Computed values

* Pd12Ag3Ga (space group P4/mmm, no. 123), substitutional Cu impurity at the Ag site (site 1 of 2), 1 out of 6: r2SCAN meta-GGA (remark: doubtful) substitution energy 0.0 eV